First-principles data

compound	case	method	remark	shortest N-Mo distance (adsorbate N, surface Mo) [angstrom]
atomic nitrogen adsorbed on molybdenum (110) with CH₂CHCHCH₂ preadsorbed at 1.8 per nm²	1.12 nm² surface supercell	rev-vdW-DF2	the layer has a lower arrangement that the search missed	1.96